ZrTi3Cu4 (P4mm)
functional: hybrid DFT (HSE06)
theoretical electronic band gap: 0.00 eV